Simulation summary

Q: What does r²SCAN on HSE06 geometries give for a boron–carbon defect pair (B_Si–C_O) in α-quartz silicon dioxide (charge 0, spin 1/2, about C1 symmetry, nucleus: O with 2 Si at 1.61 to 1.63 Å, 2.93 Å from the atom with the most spin) (remark: in a test radical the isotropic part was over 25% off the all-electron value)?
A: The isotropic ¹⁷O hyperfine coupling a is -11.3 MHz and the axial ¹⁷O hyperfine coupling b (A∥ = a + 2b) is -1.90 MHz.

Task: estimate the DD-PBE0 on HSE06 geometries result for a silicon-on-hafnium substitution (Si_Hf) in baddeleyite-type hafnium dioxide (charge -1, spin 1/2, about C1 symmetry, nucleus: O with 1 Si at 1.67 Å and 2 Hf at 2.10 to 2.18 Å, 1.67 Å from the atom with the most spin).
Answer: isotropic ¹⁷O hyperfine coupling a -49.1 MHz, axial ¹⁷O hyperfine coupling b (A∥ = a + 2b) -9.14 MHz, quadrupole coupling eQVzz/h of ¹⁷O -2.95 MHz and net spin on the atom (in its Voronoi cell) 0.054 electrons